Calculated properties

G0W0@ωB97X-D3(BJ)//ωB97X-D3(BJ) predicts that gaseous AsH(NMe2) (name: (dimethylamido)hydridoarsenic) (remark: not checked against measurements) has an E_B of occupied level 1 (numbered from the HOMO, degenerate levels grouped) of 7.1 eV, an E_B of occupied level 2 (numbered from the HOMO, degenerate levels grouped) of 9.0 eV, an E_B of occupied level 3 (numbered from the HOMO, degenerate levels grouped) of 10.1 eV, an E_B of occupied level 4 (numbered from the HOMO, degenerate levels grouped) of 10.3 eV, an E_B of occupied level 5 (numbered from the HOMO, degenerate levels grouped) of 10.7 eV and an E_B of occupied level 6 (numbered from the HOMO, degenerate levels grouped) of 12.6 eV.
optB88-vdW//rev-vdW-DF2 gives HCOOH* → HCOO* + H* on Ru(0001) at a MeCp precoverage of 1.9 nm⁻² (1.59 nm² cell) (remark: the same calculation in rev-vdW-DF2 missed its lab check on clean surfaces' barriers; any barrier to entering the layer is left out) an apparent activation energy relative to the gas-phase reactant of -0.63 eV.
RPBE//r²SCAN+rVV10 predicts that the etch step HBr(g) → Br (on 1 Hf) + H (on 1 O), with the surface's Hf-F and Hf-F formed, and O-Hf and Hf-F parted (HBr splitting its H-Br bond, starting over Hf and O) on m-HfO2(-111) fluorinated to 18.3 F per nm² (1.31 nm² cell) (remark: not checked against measurements; a higher saddle may lie on the way; the saddle covers only a later part of the step; the surface is metastable, as it has a lower form) has an energy barrier from the adsorbed state of 1.20 eV, a relative energy of the transition state, with the separated reactants as zero of 1.46 eV and an effective activation energy E_a,eff (largest uphill climb from any state to a later one) of 1.53 eV.
RPBE//rev-vdW-DF2 predicts that acac ligand detachment from Mo(acac)3* to give Mo(acac)2* + acac* on Mo(110) with Si preadsorbed at 11.4 × 10¹⁴ atoms/cm² (1.75 nm² cell, acac: acetylacetonate) (remark: the barrier may be far too high, as the path may not begin at the reactant's lowest pose; the path may rise further; only an estimate, as no saddle converged) has an apparent activation energy relative to the gas-phase reactant of 1.89 eV.
r2SCAN meta-GGA predicts that an O atom (bonded to 2 In and 1 Ga; 3.33 Å from the defect) at interstitial H (charge -1; as H on metal; nearest metals In at 1.8 Å, Ga at 2.4 Å, Ga at 2.9 Å, In at 2.9 Å and Zn at 3.0 Å) in amorphous mixed oxide of indium, gallium and zinc in the atomic proportions 3:2:1 (remark: such values missed their lab check; a learned potential made the glass; usually not the lowest form at this charge) has a ¹⁷O quadrupolar coupling constant C_Q of -3.97 MHz and an asymmetry parameter η of the electric field gradient tensor of 0.82.
a mean-field microkinetic model on optB88-vdW//rev-vdW-DF2 (worse than guessing on published processes) gives Ni(EtCp)2/SiH4 thermal ALD of NiSi2 on Si-terminated NiSi2(111) (doses: 10 Pa for 2 s then 100 Pa for 10 s, with 5 s purges) (remark: this model missed its lab check; growth from the precursor alone may be false; the model has no sink for the precursor's carbon, so any that stays limits growth; saturation is unsure, as dense layers rebuild the surface; unlimited, CVD-like growth from an endless supply of gas, off the film's composition, with solid C favoured) a net Ni deposition per ALD cycle at 300 °C of 200 atoms/nm² and a net Si deposition per ALD cycle at 300 °C of 1.1 atoms/nm².
r²SCAN + harmonic transition-state theory predicts that an intact Si–O bond near the interface between Si4O5N2 and Si(001) (1.4 Å into the amorphous Si4O5N2 from interface 1, total charge 0, reaction: among the atoms of Si-O + H2, a step that breaks H-H and forms Si-H and O-H) (remark: one path at one site in one model; a more direct path may be much lower; only H's modes are counted; no tunnelling; not checked against measurements) has a H/D KIE for the forward step at 125 °C of 1.3 and a H/D KIE for the forward step at 400 °C of 1.6.
r²SCAN ΔSCF on HSE06 geometries gives a Ga atom (bonded to 5 O at 1.86 to 2.00 Å; 2.7 Å from the defect's centre; 0.8 Å into the amorphous InGaZnO4 from the interface) at an O vacancy with added S (charge +6; 2.3 Å into the amorphous InGaZnO4 from the interface) in a stack of amorphous InGaZnO4 with an amorphous Al2O3 overlayer (remark: atoms' shifts narrowly missed their lab check; one small model of the interface; includes a wider rearrangement of the stack; an unsure alignment; atoms move off their sites; the passivant doesn't stay bonded at the defect) a Ga 2p core-level shift with respect to the mean binding energy in the interior of a-InGaZnO4 without the defect of 1.08 eV.
r2SCAN meta-GGA gives the 14 Ga atoms in amorphous mixed oxide of indium, gallium and zinc in the atomic proportions 2:1:2 (defect-free, quenched sample 7) (remark: not checked against measurements; a learned potential made the glass) a mean Ga 1s core-level binding-energy shift in the initial-state approximation for the 7 sites bonded to 4 O, with respect to the mean of all Ga sites of -0.01 eV and a mean Ga 1s core-level binding-energy shift in the initial-state approximation for the 7 sites bonded to 5 O, with respect to the mean of all Ga sites of 0.01 eV.
PBE0-D3(BJ)/SMD//B3LYP-D4 gives Si–O bond cleavage in Si(OH)3-OSi(OH)3 (a cluster model of SiO2) by H3PO4 in aqueous solution (no further explicit waters, etchant at 1 mol/L, associative path) (remark: this method missed its lab check; the vibrations don't confirm a saddle) a relative free energy of TS2 at 25 °C (Si-O cleavage, separated reactants taken as zero) of 67.8 kJ/mol.
HSE06 + transition-state theory with r²SCAN prefactors predicts that a V_O–2H complex in amorphous InGaZnO4 (quench rate 270 K/ps) (mean over sites) (remark: a learned potential made the glass; not checked against measurements; in r2SCAN it would probably ionise first at some sites) has a lg of the lowest-barrier 2 metal–H → metal–H + hydroxyl rate in s⁻¹, 0 charge state, 100 °C of -2.4, a lg of the lowest-barrier 2 metal–H → metal–H + hydroxyl rate in s⁻¹, 0 charge state, 250 °C of 2.1 and a lg of the lowest-barrier 2 metal–H → metal–H + hydroxyl rate in s⁻¹, 0 charge state, 400 °C of 4.7.
optB88-vdW//rev-vdW-DF2 predicts that H2 adsorbed on Ru/Si-terminated CsCl-type RuSi(110) precovered with 15.4 F per nm² (0.97 nm² cell) (remark: the same calculation in rev-vdW-DF2 missed its lab check on clean surfaces; the surface itself rearranges; the layer rearranges into a lower form than its reference; an adsorbed state may be short-lived; the layer has a lower arrangement that the search missed; the search may have missed a lower arrangement of the layer; may include a further rebuilding of the surface; the layer is metastable) has a ΔE_ads (negative for stable adsorption) of 0.55 eV and a change in adsorption energy relative to the clean surface (positive = weaker binding) of 0.81 eV.
LAK ΔSCF on r²SCAN geometries gives an O atom (bonded to 1 Al at 1.90 Å and 2 Hf at 2.00 to 2.12 Å; 2.7 Å from the defect's centre; 1.9 Å into the monoclinic HfO2(001) from the electrode's outer plane) at a Ti vacancy (in the electrode's outer plane) in a stack of monoclinic HfO2(001) between Ti3AlC(001) electrodes (remark: atoms' shifts narrowly missed their lab check; one small model of the interface; atoms move off their sites; the stack's own moments are left out) an O 1s core-level shift relative to the same atom in the defect-free structure of 0.31 eV.
PBEsol (partly with r²SCAN force constants) + T-matrix and Boltzmann transport predicts that the Au_Ga defect in β-Ga2O3 (octahedral Ga site, neutral, 1e20 defects/cm³, averaged over directions) (remark: the same calculation in r2SCAN missed its lab check) has a phonon thermal conductivity k_ph at 300 K for a Casimir length of 20 nm of 4.99 W/m-K, a phonon thermal conductivity k_ph at 300 K for a Casimir length of 100 nm of 7.59 W/m-K and a phonon thermal conductivity k_ph at 300 K for a Casimir length of 1000 nm of 11.1 W/m-K.
r2SCAN meta-GGA predicts that the Ga_Si-Mg_Si complex in alpha-quartz SiO2 in P3_221, trigonal (in its lowest form at each charge) (remark: the pair may not be bound; not checked against measurements) has a relaxation volume (charge state -2, electron reservoir at the VBM) of 22.0 Å3 and a ΔV_rel (q = -2, E_F = E_C) of -7.8 Å3.
HSE06 hybrid DFT gives an O vacancy with added 2 H near the interface of SiO2 on the polar faces of 4H-SiC (2.6 Å into the amorphous SiO2 from interface 1, the Si face, (0001), of 4H-SiC against SiO2) (remark: one site in one model; not checked against measurements) a passivation reaction energy referenced to H2 molecules, with the Fermi level at midgap of 4H-SiC (negative = exothermic) of -0.42 eV.
ωB97M-V/C-PCM//B3LYP-D4 gives Si–Ge bond oxidation in SiF3-Ge(SiH3)3 (SiGe cluster model) by aqueous H2O2 (3 further explicit waters, etchant at 1 mol/L, multistep oxidation) (remark: this method missed its lab check; the change with temperature is unreliable; ωB97M-V's barriers for Ge and SiGe are far above those from measured etch rates) a log10(k_Eyring/s⁻¹) per bond at 80 °C with 1 mol/L etchant of 1.3.
TASK on r²SCAN geometries predicts that crystalline SiGe (F-43m) containing 6.25 O_Si impurities per hundred Si sites (1.5×10²¹ cm⁻³) (ordered alloy, periodic array of neutral dopants, at the undoped r2SCAN lattice, site symmetry mm2, no spin-orbit coupling) (remark: not checked against measurements; the host is distorted throughout the cell; another form is close in energy, and other methods may prefer it; other states lie between the host-like edges) has a calculated dopant-induced band-gap change ΔE_g between host-derived band edges of 0.520 eV.
HSE06 hybrid DFT gives Mn on Ga's site next to interstitial Li in wurtzite GaN in P63mc (charge +1, spin 2, about C1 symmetry, nucleus: Ga with 4 N at 1.94 to 1.96 Å, 3.14 Å from the atom with the most spin) a ⁶⁹Ga quadrupole coupling constant of 7.05 MHz, a η_Q of 0.22, an integrated spin magnetization in the atom's Voronoi volume of 0.008 electrons, a spin-up minus spin-down s occupation in the atom's PAW sphere of 0.003 electrons, a l = 1 component of the spin population in the atom's PAW sphere of 0.004 electrons and a d-orbital spin population in the atom's PAW sphere of 0.001 electrons.
HISS gives the (V_O + S) complex near the SiO2/Si0.5Ge0.5(001) interface with Si0.5Ge0.5 coherently strained to Si (0.3 Å into the Si0.5Ge0.5 from interface 1) (remark: one site in one model; shallow levels aren't counted) a lowest-energy charge state over the entire Si0.5Ge0.5 bandgap of 0.00 e.
DD-r²SCAN gives the C_i-O_i complex in 4H-SiC (net spin 0 μB at charge 0 and 1 μB at charge -1, in a metastable form at charge 0) a mass-weighted atomic displacement between the relaxed 0 and -1 charge states of 0.76 amu^½ Å and a maximum displacement of any atom between the q = 0 and q = -1 geometries of 0.06 Å.
HSE06-D3(BJ) on r²SCAN+rVV10 geometries gives one C atom on free-standing graphene with a divacancy rebuilt as three pentagons and three heptagons (remark: barely checked against measurements) a binding energy E_b at the lowest-energy site (with respect to the isolated atom, positive for binding) of 4.56 eV and a change in adsorption energy from the pristine sheet to the deepest site, negative if more strongly bound of -3.60 eV.
HSE06 on r²SCAN geometries gives an O atom (bonded to 2 In and 2 Zn; 2.91 Å from the defect) at an O vacancy holding one H (charge +1; as H on metal; the missing O was bonded to 1 In and 3 Zn; nearest metals Zn at 1.9 Å, Zn at 2.0 Å, In at 2.3 Å, Zn at 2.6 Å and Zn at 3.4 Å) in a-In-Zn-O (cation ratio In:Zn = 1:2) (remark: such values missed their lab check; a learned potential made the glass) a ¹⁷O quadrupolar coupling constant C_Q of 2.45 MHz.
r²SCAN+rVV10 predicts that antipolar Pbca HfO2:Sr (Sr on 6.25% of cation sites, compensating O vacancies on 3.12% of O sites), adjacent cation planes normal to c of the polar phase filled with dopant in turn (stress-free, Hf30Sr2O62 cell) has a Sr effective coordination number of 6.3, a mean bond distance of Sr to its bonded neighbours of 2.447 Å, a Hf effective coordination number of 6.6, a mean bond distance of Hf to its bonded neighbours of 2.127 Å, an O effective coordination number of 3.3 and a mean bond distance of O to its bonded neighbours of 2.129 Å.